Computed values

According to r²SCAN with HSE06 band edges, F on O's site in MgO2 (Pa-3) (remark: further charges may be stable) has a (0/-) thermodynamic transition level above the valence band edge of 2.65 eV and a (0/-) thermodynamic transition level below the conduction band edge of 3.71 eV.
According to HSE06 hybrid DFT, Ca on Y's site in CaY2O4 (Cmcm) (remark: further charges may be stable) has a (+/0) thermodynamic transition level above the valence band edge of 0.33 eV, a (+/0) thermodynamic transition level below the conduction band edge of 4.39 eV, a (0/-) thermodynamic transition level above the valence band edge of 0.60 eV and a (0/-) thermodynamic transition level below the conduction band edge of 4.12 eV.
According to DD-RSH-CAM, the point defect V_N in P4ON6 (Pnnm) (site multiplicity 8, Wyckoff letter h, frac. coords 0.18 0.88 0.3) (remark: further charges may be stable) has a (+/0) thermodynamic transition level above the valence band edge of 2.82 eV, a (+/0) thermodynamic transition level below the conduction band edge of 4.91 eV, a (0/-) thermodynamic transition level above the valence band edge of 3.88 eV, a (0/-) thermodynamic transition level below the conduction band edge of 3.86 eV, a (-/3-) thermodynamic transition level above the valence band edge of 6.60 eV and a (-/3-) thermodynamic transition level below the conduction band edge of 1.13 eV.
According to r²SCAN+rVV10 with HSE06 band edges, the point defect Sn_Sb in InSb2S4Cl (C2/m) (4i Wyckoff site with reduced coordinates (0.45, 0, 0.22)) (remark: further charges may be stable) has a (+/-) thermodynamic transition level above the valence band edge of 0.69 eV and a (+/-) thermodynamic transition level below the conduction band edge of 1.51 eV.
At the r²SCAN+rVV10 with HSE06 band edges level, the point defect N_Se in ScInSe2 (R3m) (3a position with (x, y, z) = (0, 0, 0.6)) shows a (0/-) thermodynamic transition level above the valence band edge of 0.00 eV and a (0/-) thermodynamic transition level below the conduction band edge of 0.39 eV.
At the r²SCAN with HSE06 band edges level, Ca on Si's site in 3C-SiC (F-43m) shows a (+/0) thermodynamic transition level above the valence band edge of 0.95 eV, a (0/-) thermodynamic transition level above the valence band edge of 1.45 eV, a (0/-) thermodynamic transition level below the conduction band edge of 0.78 eV, a (-/2-) thermodynamic transition level above the valence band edge of 1.96 eV and a (-/2-) thermodynamic transition level below the conduction band edge of 0.27 eV.
According to HSE06 hybrid DFT, the point defect Cl_O in α-silver gallium oxide (R-3m) (remark: further charges may be stable) has a (+/0) thermodynamic transition level above the valence band edge of 1.98 eV and a (+/0) thermodynamic transition level below the conduction band edge of 0.04 eV.
According to r²SCAN with HSE06 band edges, the point defect Eu_Li in (H3O)LiSO4 (Pna2_1) (remark: further charges may be stable) has a (2+/+) thermodynamic transition level above the valence band edge of 2.40 eV, a (2+/+) thermodynamic transition level below the conduction band edge of 5.29 eV, a (+/0) thermodynamic transition level above the valence band edge of 6.99 eV and a (+/0) thermodynamic transition level below the conduction band edge of 0.71 eV.